DFT results

According to HSE06 ΔSCF on r²SCAN geometries, a Ga atom (neighbours O at 1.85, 1.87 and 1.92 Å; H at 1.60 Å; nearest metal Ga at 2.80 Å; 1.6 Å from the defect) at an O vacancy holding one H (charge -1; as H on metal; the missing O was bonded to 3 Ga; nearest metals Ga at 1.5 Å, Ga at 1.5 Å, Ga at 1.8 Å, Ga at 3.3 Å and Ga at 3.5 Å) in amorphous GaZnO_x (Ga/Zn = 5/1) (remark: not checked against measurements; a learned potential made the glass; metals trap two of the electrons; without the cell's charged background, about 0.2 eV higher per unit of positive charge) has a Ga 2p core-level binding energy shift relative to the Ga average in the defect-free film of -0.31 eV.
According to HSE06 ΔSCF on r²SCAN geometries, the nearest metal to an H on metal at interstitial H (charge -1) in amorphous InGaO_x (In/Ga = 1/1) (remark: not checked against measurements; a learned potential made the glass; without the cell's charged background, about 0.2 eV higher per unit of positive charge; some sites include a lasting rearrangement of the glass; most sites probably have a lower form) has a ΔE_B(Ga 2p) relative to the Ga average in the defect-free film (mean of 20 sites where the atom is Ga) of -0.32 eV, a minimum Ga 2p core-level binding-energy shift over 20 Ga sites (relative to the Ga mean in the defect-free film) of -0.69 eV, a Ga 2p BE shift vs. the defect-free film's Ga mean (highest of 20 sites occupied by Ga) of 0.16 eV, a Ga 2p core-level binding energy shift relative to the Ga average in the defect-free film, averaged over the 7 sites bonded to 3 O and 1 H of -0.21 eV, a Ga 2p core-level binding energy shift relative to the Ga average in the defect-free film, averaged over the 12 sites bonded to 4 O and 1 H of -0.38 eV and a ΔE_B(In 3d) relative to the In average in the defect-free film (mean of 12 sites where the atom is In) of -0.27 eV.
According to r²SCAN ΔSCF, the nearest metal to an H on metal at an O vacancy holding two H (charge 0) in a-In–Ga–Zn–O with cation ratio In:Ga:Zn = 1:3:2 (remark: not checked against measurements; a learned potential made the glass; some sites aren't minima in HSE06; some sites include a lasting rearrangement of the glass) has a ΔE_B(Ga 2p) relative to the Ga average in the defect-free film (mean of 10 sites where the atom is Ga) of 0.06 eV, a minimum Ga 2p core-level binding-energy shift over 10 Ga sites (relative to the Ga mean in the defect-free film) of -0.38 eV, a Ga 2p BE shift vs. the defect-free film's Ga mean (highest of 10 sites occupied by Ga) of 0.54 eV and a 1-standard-deviation spread of the Ga 2p XPS chemical shift over the 10 sites at which that atom is gallium of 0.29 eV.
According to r²SCAN ΔSCF, a Ga atom (neighbours O at 1.87, 1.88 and 1.90 Å; H at 1.55 Å; nearest metal Zn at 2.83 Å; 1.55 Å from the defect) at an O vacancy holding two H (charge 0; as two H on metals; the missing O was bonded to 3 Ga; nearest metals Ga at 2.1 Å, Ga at 2.3 Å, Ga at 2.9 Å, Zn at 3.0 Å and Ga at 3.2 Å) in a-In–Ga–Zn–O with cation ratio In:Ga:Zn = 1:4:1 (remark: not checked against measurements; a learned potential made the glass; includes a lasting rearrangement of the glass) has a Ga 2p core-level binding energy shift relative to the Ga average in the defect-free film of -0.14 eV.
According to LAK ΔSCF on r²SCAN geometries, a random atom in amorphous InGaO_x (In/Ga = 3/1) (free of defects) (remark: not checked against measurements; a learned potential made the glass) has an average Ga 2p binding energy shift of 16 sites with respect to the Ga average in the defect-free film of -0.06 eV, a lowest Ga 2p core-level shift among 16 sites, relative to the mean Ga 2p binding energy of the defect-free film of -0.39 eV, a Ga 2p core-level binding energy shift relative to the Ga average in the defect-free film (maximum over 16 sites) of 0.29 eV, a dispersion (1 s.d.) of gallium 2p core-level shifts among 16 sites of 0.23 eV, an average Ga 2p chemical shift for gallium bonded to 4 O (9 sites, relative to the mean gallium binding energy in the defect-free film) of -0.05 eV and an average Ga 2p chemical shift for gallium bonded to 5 O (6 sites, relative to the mean gallium binding energy in the defect-free film) of -0.06 eV.
At the PBEsol ΔSCF on r²SCAN geometries level, the Ga_Hf–Al_Zr complex in ordered Hf0.5Zr0.5O2 (Pc, #7) (polar orthorhombic phase, Hf and Zr in alternate (001) planes, charge -2, atom: Ga with 5 O at 1.90 to 2.13 Å, part of the defect) (remark: such values missed their lab check, which had only other elements) shows a Ga 2p BE shift referenced to the gallium-on-hafnium defect with charge -1 of -0.06 eV.
At the LAK ΔSCF on r²SCAN geometries level, a Ga atom (neighbours O at 1.82, 1.85, 1.88 and 1.89 Å; nearest metal Ga at 2.79 Å) in a-In–Ga–Zn–O with cation ratio In:Ga:Zn = 2:3:1 (defect-free, melt-quenched sample 7) (remark: not checked against measurements; a learned potential made the glass) shows a Ga 2p core-level binding energy shift relative to the Ga average in the defect-free film of -0.46 eV.
At the r²SCAN ΔSCF level, a Ga atom (with a share of the trapped electrons; neighbours O at 1.84, 1.88 and 1.91 Å; nearest metal In at 2.62 Å; 2.62 Å from the defect) at an O vacancy holding one H (charge -1; as H on metal; the missing O was bonded to 3 Ga; nearest metals Ga at 1.8 Å, Ga at 1.8 Å, Ga at 2.6 Å, Ga at 3.4 Å and Ga at 3.5 Å) in amorphous InGaO_x (In/Ga = 1/5) (remark: not checked against measurements; a learned potential made the glass; metals trap two of the electrons, and in HSE06 such forms are almost never as stable as charge +1; includes a lasting rearrangement of the glass; without the cell's charged background, about 0.2 eV higher per unit of positive charge) shows a Ga 2p core-level binding energy shift relative to the Ga average in the defect-free film of -0.26 eV.
According to HSE06 ΔSCF on r²SCAN geometries, Tc on Ga's site in CuAu-I ordered InGaAs2 (P-4m2) (In and Ga in alternate (001) planes (the real alloy is mostly random), charge 0, atom: Ga with 4 As at 2.48 to 2.50 Å, 4.1 Å from the defect) (remark: such values missed their lab check, which had only other elements; one k-point can split like atoms by about 0.3 eV) has a Ga 2p core-level shift relative to the perfect crystal of -0.09 eV.
According to HSE06 ΔSCF, a Ga atom (bonded to 3 O at 1.97 to 2.15 Å and 2 Sb at 2.68 to 2.73 Å; 0.5 Å into the GaSb from the interface) in a stack of Al2O3 on Ga-terminated GaSb(001) (remark: atoms' shifts narrowly missed their lab check; one small model of the interface) has a Ga 2p CLS vs. mean BE inside GaSb of 0.81 eV.
According to r²SCAN ΔSCF, a Ga atom (with a share of the trapped electrons; neighbours O at 1.86, 1.87 and 1.92 Å; nearest metal Ga at 2.63 Å; 1.62 Å from the defect) at an O vacancy (charge 0; the missing O was bonded to 2 Ga and 1 Zn; nearest metals Ga at 1.5 Å, Ga at 1.6 Å, Zn at 2.3 Å, Zn at 3.3 Å and Ga at 3.6 Å) in amorphous GaZnO_x (Ga/Zn = 1/1) (remark: not checked against measurements; a learned potential made the glass) has a Ga 2p core-level binding energy shift relative to the Ga average in the defect-free film of -0.34 eV.
At the LAK ΔSCF on r²SCAN geometries level, a Ga atom (with a share of the trapped electrons; neighbours O at 1.84, 1.87 and 1.90 Å; nearest metal Zn at 2.45 Å; 2.87 Å from the defect) at an O vacancy holding one H (charge -1; as H on metal; the missing O was bonded to 2 In and 2 Zn; nearest metals In at 2.2 Å, In at 2.3 Å, Zn at 2.4 Å, Ga at 2.9 Å and Zn at 3.0 Å) in a-In–Ga–Zn–O with cation ratio In:Ga:Zn = 2:1:3 (remark: not checked against measurements; a learned potential made the glass; it may ionize in a larger cell; metals trap two of the electrons, and in HSE06 such forms are almost never as stable as charge +1; without the cell's charged background, about 0.2 eV higher per unit of positive charge) shows a Ga 2p core-level binding energy shift relative to the Ga average in the defect-free film of -0.99 eV.
At the HSE06 ΔSCF on r²SCAN geometries level, a Ga atom (neighbours O at 1.89, 1.91, 1.94 and 2.01 Å; H at 1.64 Å; nearest metal Zn at 2.91 Å; 1.64 Å from the defect) at an O vacancy holding one H (charge -1; as H on metal; the missing O was bonded to 3 Ga; nearest metals Ga at 1.5 Å, Ga at 2.0 Å, Zn at 2.7 Å, Ga at 2.8 Å and Zn at 3.4 Å) in amorphous GaZnO_x (Ga/Zn = 2/1) (remark: not checked against measurements; a learned potential made the glass; metals trap two of the electrons; without the cell's charged background, about 0.2 eV higher per unit of positive charge) shows a Ga 2p core-level binding energy shift relative to the Ga average in the defect-free film of -0.34 eV.
According to r²SCAN ΔSCF, a Ga atom (with a share of the trapped electrons; neighbours O at 1.84, 1.91 and 2.02 Å; nearest metal Ga at 2.43 Å; 2.09 Å from the defect) at an O vacancy holding one H (charge -1; as H on metal; the missing O was bonded to 2 Ga and 1 Zn; nearest metals Ga at 1.4 Å, Ga at 2.1 Å, Zn at 2.6 Å, Ga at 2.9 Å and Ga at 3.1 Å) in a-In–Ga–Zn–O with cation ratio In:Ga:Zn = 1:2:1 (remark: not checked against measurements; a learned potential made the glass; it may ionize in a larger cell; metals trap two of the electrons, and in HSE06 such forms are almost never as stable as charge +1; without the cell's charged background, about 0.2 eV higher per unit of positive charge) has a Ga 2p core-level binding energy shift relative to the Ga average in the defect-free film of -0.68 eV.
According to LAK ΔSCF on r²SCAN geometries, a Ga atom (neighbours O at 1.83, 1.84 and 1.86 Å; H at 1.61 Å; nearest metal Ga at 3.06 Å; 1.61 Å from the defect) at an O vacancy holding two H (charge +2; as one H on metal and a hydroxyl; the missing O was bonded to 2 In and 2 Ga; nearest metals Ga at 1.8 Å, Ga at 1.9 Å, In at 2.7 Å, In at 3.2 Å and Ga at 3.5 Å) in amorphous InGaO_x (In/Ga = 2/1) (remark: not checked against measurements; a learned potential made the glass; includes a lasting rearrangement of the glass; without the cell's charged background, about 0.2 eV higher per unit of positive charge) has a Ga 2p core-level binding energy shift relative to the Ga average in the defect-free film of 0.56 eV.
At the LAK ΔSCF on r²SCAN geometries level, a Ga atom (neighbours O at 1.80, 1.83 and 1.90 Å; H at 1.69 Å; nearest metal Zn at 2.87 Å; 1.6 Å from the defect) at an O vacancy holding one H (charge +1; as H on metal; the missing O was bonded to 2 In, 1 Ga and 1 Zn; nearest metals Ga at 1.6 Å, Zn at 2.1 Å, In at 2.4 Å, In at 2.5 Å and Ga at 3.2 Å) in a-In–Ga–Zn–O with cation ratio In:Ga:Zn = 4:1:1 (remark: not checked against measurements; a learned potential made the glass; without the cell's charged background, about 0.2 eV higher per unit of positive charge) shows a Ga 2p core-level binding energy shift relative to the Ga average in the defect-free film of 0.07 eV.
At the HSE06 ΔSCF on r²SCAN geometries level, a Ga atom (with a share of the trapped electrons; neighbours O at 1.87, 1.96 and 2.21 Å; nearest metal In at 2.68 Å; 1.25 Å from the defect) at an O vacancy (charge 0; the missing O was bonded to 1 In and 2 Ga; nearest metals Ga at 1.2 Å, In at 2.2 Å, Ga at 2.6 Å, Ga at 2.8 Å and Ga at 3.5 Å) in amorphous InGaO_x (In/Ga = 1/2) (remark: not checked against measurements; a learned potential made the glass) shows a Ga 2p core-level binding energy shift relative to the Ga average in the defect-free film of -0.54 eV.
At the r²SCAN ΔSCF on HSE06 geometries level, a Ga atom (bonded to 4 O at 1.80 to 1.91 Å; 2.5 Å from the defect's centre; 0.5 Å into the amorphous In3GaZn2O8 from the interface) at an O vacancy with added F (charge +1; 1.8 Å into the amorphous Al2O3 from the interface) in a stack of amorphous In3GaZn2O8 capped with amorphous Al2O3 (remark: atoms' shifts narrowly missed their lab check; one small model of the interface; includes a wider rearrangement of the stack) shows a Ga 2p CLS vs. mean BE inside defect-free a-In3GaZn2O8 of 0.27 eV.
According to PBEsol ΔSCF on HSE06 geometries, a Ga atom (bonded to 1 S at 2.28 Å and 3 As at 2.49 to 2.54 Å; bonded to the added S; 2.5 Å into the In0.5Ga0.5As from the interface) at an As dangling bond (backed by one As, one Ga and one In) with S in place of the As (charge -2; 1.0 Å into the In0.5Ga0.5As from the interface) in a stack of Al2O3 on In0.5Ga0.5As(001) (As-term.) (remark: atoms' shifts narrowly missed their lab check; one small model of the interface; the alloy is an ordered stand-in; includes a wider rearrangement of the stack) has a Ga 2p XPS peak shift towards higher binding energy from the mean peak position inside defect-free In0.5Ga0.5As of -0.47 eV, a Ga 2p core-level shift in the initial-state approximation, relative to the average for atoms inside the In0.5Ga0.5As in the absence of the defect of -0.60 eV and a Ga 2p CLS, final-state term (zero at the mean line inside defect-free In0.5Ga0.5As) of 0.13 eV.
At the LAK ΔSCF on r²SCAN geometries level, a Ga atom (with a share of the trapped electrons; neighbours O at 1.89, 2.02, 2.10 and 2.10 Å; nearest metal Ga at 2.54 Å; 1.51 Å from the defect) at an O vacancy holding one H (charge -1; as H on metal; the missing O was bonded to 3 Ga; nearest metals Ga at 1.4 Å, Ga at 1.5 Å, Ga at 2.6 Å, Ga at 2.8 Å and Ga at 3.4 Å) in amorphous Ga2O3 (remark: not checked against measurements; a learned potential made the glass; the structure isn't a minimum in HSE06; metals trap two of the electrons; without the cell's charged background, about 0.2 eV higher per unit of positive charge) shows a Ga 2p core-level binding energy shift relative to the Ga average in the defect-free film of -0.50 eV.
According to r²SCAN ΔSCF on HSE06 geometries, a Ga atom (bonded to 1 F at 1.84 Å and 3 N at 1.92 to 1.94 Å; bonded to the added F; 1.0 Å into the GaN from the interface at the Ga face (0001) of GaN) at a Ga dangling bond (backed by three N) with added F (charge 0; 0.2 Å into the GaN from the interface at the Ga face (0001) of GaN) in a stack of Al2SiO5/GaN(0001) interface (remark: atoms' shifts narrowly missed their lab check; one small model of the interface) has a Ga 2p core-level shift relative to the same atom in the defect-free structure of 0.72 eV.
According to r²SCAN ΔSCF, the V_Ga–O_P complex in GaP (charge -2, atom: Ga with 1 O at 1.99 Å and 3 P at 2.38 to 2.40 Å, 2.0 Å from the defect) (remark: such values missed their lab check, which had only other elements; one k-point can split like atoms by about 0.3 eV; it probably gave Ga-O's shift in GaAs the wrong sign) has a Ga 2p core-level shift relative to the perfect crystal of -0.05 eV.